HSE03 run on AgAuIn₄ in I422 finished: enthalpy of mixing ΔH_mix from the I4/mcm end members AgIn₂ and AuIn₂ = -5.573 meV atom⁻¹